Calculated properties

HSE06 run on Bi_Sn point defect in suspended monolayer 1T-SnSe₂ (remark: the defect holds the carrier little better than the perfect sheet does; such values missed their lab check) finished: (+2/+1) double donor level above the valence band = -0.60 eV, (+2/+1) double donor level below the conduction band = 2.12 eV, (+2/+1) transition level referenced to vacuum = -7.18 eV
HSE06 run on α-quartz silica, Cr_Si (remark: less sure for a partly filled d or f shell; the host's gap may be too narrow; this method missed its lab check) finished: (+1/0) donor level above the valence band = 1.57 eV, (+1/0) donor level below the conduction band = 6.25 eV, (0/−1) acceptor level above the valence band = 4.63 eV, (0/−1) acceptor level below the conduction band = 3.19 eV, (−1/−2) double acceptor level above the valence band = 7.22 eV, (−1/−2) double acceptor level below the conduction band = 0.60 eV